1. Al3B2P5 [Imm2, no. 44]: PET-OMat-S (machine-learned potential) volume 16.8 Å³/atom
2. In2PdNi [P4/mmm], +6.75% shear strain between [001] and [100]: DFT-PBEsol (remark: without LO-TO splitting) highest zone-center phonon 214 cm-1
3. IrAgS2 [R3m, no. 160]: DFT-r2SCAN hole mass (harmonic mean over directions) 0.893 m_e
4. Cu2Hf [I4/mmm, no. 139]: DFT-r2SCAN resistivity times mean free path, ρλ (in the basal plane) 16.61 10⁻¹⁶ Ω m², resistivity times mean free path, ρλ (along c) 45.57 10⁻¹⁶ Ω m²
5. CaSr3Sb8 [Cm, no. 8]: DFT-PBEsol volume 29.6 Å³/atom
6. Pb2Tl2S3 [C2/m, no. 12]: r²SCAN+rVV10 formation energy -0.60 eV/atom
7. titanium monoaluminide (TiAl) [Fd-3m, no. 227]: DFT-PBEsol (remark: doubtful: two programs disagree under PBEsol) largest spin moment on one atom 0.973 μB
8. AlNiRuMn [F-43m, no. 216]: DFT (LDA) density of states within about 0.2 eV of the Fermi level 0.795 states/eV per atom, mean Fermi velocity 1.673 10⁵ m/s, spin polarisation near the Fermi level 52.78 %, largest spin moment on one atom 3.027 μB
9. L12 Ni3Ge [Pm-3m], -1.5% biaxial strain in the (111) plane: MS-PBEl (remark: doubtful: the average over energy may be far from the value at the Fermi level itself, and can even change the other way) density of states within about 0.2 eV of the Fermi level 0.579 states/eV per atom
10. SrPdIrGe2 [I-4m2]: DFT-PBEsol formation energy -0.66 eV/atom
11. Y5B [R-3m]: DFT-HSE06 (remark: without LO-TO splitting) highest zone-center phonon 445 cm-1
12. PtSnTiS6 [R3, no. 146], -1.2% biaxial strain in the (0001) plane: HSE06+D3(BJ) calculated smallest direct gap 1.768 eV, energy relative to the unstrained cell 2.934 meV/atom, mean in-plane stress, positive in tension -2.007 GPa